First-principles data

AlBNAs in R3m, -1% biaxial strain in the (11-20) plane / WC (remark: doubtful: the gap is so narrow that the bands may be crossed or inverted) / computed smallest valence-to-conduction band gap at the same k-point: 0.663 eV
K2SrMgP2 in P-4m2, on the lattice of K2CaMgP2 / GW (G0W0 from HSE06) / computed smallest valence-to-conduction band gap at the same k-point: 2.571 eV
monoclinic Ca4 Se5 Sr2 Te1 in C2, +1.12% shear strain between [100] and [010] / GW (G0W0 from r2SCAN) / computed smallest valence-to-conduction band gap at the same k-point: 4.195 eV
orthorhombic SrO$_2$ (strontium dioxide) in Cmcm / TM (remark: doubtful: it relaxed to a cell whose proportions differ from the given one's by over 8%) / computed smallest valence-to-conduction band gap at the same k-point: 2.735 eV
rhombohedral BSe (boron monoselenide) in R-3m, +2% biaxial strain in the (0001) plane, other dimensions held / rev-vdW-DF2 / computed smallest valence-to-conduction band gap at the same k-point: 2.639 eV
Y4Te3SeS3 in C2 / AK13 / computed smallest valence-to-conduction band gap at the same k-point: 2.016 eV
tetragonal C2 Ge1 Si1 in P-4m2, -1.2% biaxial strain in the (001) plane / hybrid DFT (HSE06) / computed smallest valence-to-conduction band gap at the same k-point: 2.723 eV
monoclinic O4 Sn1 Zr1 in P2$_1$/c / rVV10 / computed smallest valence-to-conduction band gap at the same k-point: 2.638 eV
tetragonal Hg1 Mg1 S2 in P-4m2, at 2 GPa / DFT (PBEsol) / computed smallest valence-to-conduction band gap at the same k-point: 1.156 eV
monoclinic Pb2 S1 Se3 Zn2 in Pm, on the lattice of Pb2Cd2SSe3 / DFT-LDA (remark: doubtful: the gap is so narrow that the bands may be crossed or inverted) / computed smallest valence-to-conduction band gap at the same k-point: 0.401 eV
Ba2SrO3 in Cmcm, at 1.5 GPa / DD-RSH-CAM / computed smallest valence-to-conduction band gap at the same k-point: 5.375 eV
rhombohedral Hf1 La2 Mg1 O6 in R-3 / hybrid DFT (HSE06) / computed smallest valence-to-conduction band gap at the same k-point: 6.340 eV / hole effective mass (harmonic mean over directions): 1.032 mₑ
monoclinic Al3 In1 N3 P1 in Pm / DFT (r2SCAN) / computed smallest valence-to-conduction band gap at the same k-point: 0.413 eV
kesterite AZTS, at 4 GPa / LC-ωPBE / computed smallest valence-to-conduction band gap at the same k-point: 6.824 eV
rhombohedral Al3 As3 In2 P2 in R3m / hybrid DFT (HSE06) / computed smallest valence-to-conduction band gap at the same k-point: 2.155 eV / hole effective mass (harmonic mean over directions): 0.246 mₑ
Cu2SnTe3 in Imm2, +3% biaxial strain in the (010) plane, other dimensions held / hybrid DFT (HSE06) (remark: doubtful) / computed smallest valence-to-conduction band gap at the same k-point: 0.204 eV
double perovskite LiLa$_2$NbO$_6$, +3% shear strain between [001] and [010] / DFT (PBEsol) / computed smallest valence-to-conduction band gap at the same k-point: 3.517 eV
monoclinic Hg2 Mg3 Se3 Te2 in Cm / HISS+SOC / computed smallest valence-to-conduction band gap at the same k-point: 1.423 eV / hole effective mass (harmonic mean over directions): 0.312 mₑ
Mg3Zn4O7 in R3m, +1% biaxial strain in the (0001) plane / hybrid DFT (HSE06) / computed smallest valence-to-conduction band gap at the same k-point: 2.974 eV
ScAlN2 in R-3m, +2.25% shear strain between [1-100] and [11-20] / DFT (r2SCAN) / computed smallest valence-to-conduction band gap at the same k-point: 2.988 eV
monoclinic Br8 Mg1 Pb2 Zn1 in C2/m, -1.5% uniaxial strain along [010] / HSE06+D3(BJ) / computed smallest valence-to-conduction band gap at the same k-point: 3.823 eV / strain energy E$_s$: 0.825 meV per atom / longitudinal stress in uniaxial tension (+) or compression (−): -0.609 GPa
monoclinic H2 S3 Se1 Y2 in Pm, -0.75% uniaxial strain along [010] / DD-r2SCANH / computed smallest valence-to-conduction band gap at the same k-point: 3.903 eV
Sn2HfSiO8 in Cmm2 / hybrid DFT (HSE06) / computed smallest valence-to-conduction band gap at the same k-point: 3.886 eV
cubic Al1 Au1 Hf1 in F-43m / SCAN / computed smallest valence-to-conduction band gap at the same k-point: 0.881 eV